DFT results

Calculations on GaSi2As in R3m, #160 with Boltzmann transport at a constant relaxation time (r2SCAN's bands fitted to HSE06's, with spin-orbit coupling) yield a peak thermoelectric power factor (PF) for electrons at 300 K with a constant relaxation time of 10 fs of 16.3 μW/(cm K²), a peak thermoelectric power factor (PF) for electrons along the most favorable axis at 300 K with a constant relaxation time of 10 fs of 24.4 μW/(cm K²), a p-type PF_max (300 K, τ = 10 fs) of 2.0 μW/(cm K²), a doping-optimized p-type power factor along the most favorable axis at 300 K for a 10 fs scattering time of 2.5 μW/(cm K²), an inertial (conductivity) effective mass at 300 K with 10²⁰ electrons/cm³ of 0.36 mₑ and a thermopower at 300 K for electron doping of 10²⁰ cm⁻³ within the constant scattering time approximation of -142 μV K⁻¹.